Computed values

Formula	Symmetry	Functional	ΔE$_{f}$ [eV per atom]
orthorhombic Li$_{3}$SbS$_{4}$	Pmn2$_{1}$	rev-vdW-DF2	-0.90
monoclinic SrSn$_{2}$GeSe$_{4}$	Pm	r²SCAN+rVV10	-0.83
hexagonal Cr$_{4}$AlGeC$_{2}$	P$\bar{6}$m2	DFT (r2SCAN)	-0.07
Cs2PbF6	Fm-3m	DFT (r2SCAN)	-2.63
rhombohedral Pt$_{2}$SbTe$_{2}$	R3m	r²SCAN+rVV10	-0.39
monoclinic NiCr$_{2}$S$_{4}$	C2/m	r²SCAN+rVV10	-0.91
Ba3MgTe2F4	I-4m2	DFT (r2SCAN)	-3.15
LuCrB4	Pbam	DFT (r2SCAN)	-0.73
CaSiP2	I-42d	r²SCAN+rVV10	-0.80
LiScRuSn	F-43m	DFT (PBE)	-0.46
rhombohedral TlScO$_{2}$	R$\bar{3}$m	hybrid DFT (HSE06)	-2.39
NH3F	R-3m	rev-vdW-DF2	-0.85
orthorhombic Ag$_{2}$CdGeS$_{4}$	Pmn2$_{1}$	DFT (r2SCAN)	-0.45
SrVO2(PO4)	C2	DFT (r2SCAN)	-2.76
tetragonal BaRuRhB$_{2}$	I$\bar{4}$m2	DFT (r2SCAN)	-0.48
rhombohedral LiPd$_{2}$Cu	R$\bar{3}$m	DFT (r2SCAN)	-0.23